PBEsol predicts that the (010) facet of BaCF (C2/m, no. 12) (6.5 Å thick film) has an ionization potential of 3.90 eV.